DFT results

Fm-3m DyH2(110) on R3m GeTe(11-20)
functional: r2SCAN+rVV10
remark: this method failed a lab check: work of separation
work of separation: 1.43 J m-2